## amorphous SiO2 slab bearing 4.1 OH per square nanometer of surface, band of the N-C stretch of CH3 bonded to N (mixed with the skeletal bend at Hf bonded to three N and O; N-C stretch of CH2 bonded to C and N; the higher in wavenumber of 2 such; 2 modes per cell) at the reacting site before the step O-H* + O-Hf(NEtMe)3* → (O)2Hf(NEtMe)2* + HNEtMe (earlier: Hf(NEtMe)4 binds at O-H and loses NEtMe as HNEtMe), 1.5 nm² per periodic cell
r2SCAN+rVV10 results
remark: one small patch, and a learned potential made the glass
mean bond length ⟨r⟩ of the stretching bonds: 1.463 angstrom
axial component of the bond's Cartesian interatomic force constant: 18.6 eV/Å²
weight of the assigned motion in the band: 19 %

## clean 2×1-reconstructed Si(001) surface, band of the Si-H stretch of SiH bonded to three Si (one mode per cell) at the reacting site after the step SiH2Cl2(g) → SiHCl2* + H* (at the two atoms of one dimer (bare Si and bare Si)), 2.4 nm² per periodic cell
rev-vdW-DF2 results
remark: the product may have lower forms
mean bond length ⟨r⟩ of the stretching bonds: 1.505 angstrom

## NH2/NH-terminated β-Si3N4(0001) (6.0 NH2 nm⁻², 6.0 NH nm⁻²), band of the N-H stretch of weakly hydrogen-bonded NH bonded to two Si (mixed with the antisymmetric N-H stretch of NH2 bonded to Hf and Si; one mode per cell) at the reacting site after the step N-H* + Hf(NMe2)4 → N-Hf(NMe2)3* + HNMe2, 1.5 nm² per periodic cell
rev-vdW-DF2 results
remark: the product may have lower forms
mean bond length ⟨r⟩ of the stretching bonds: 1.022 angstrom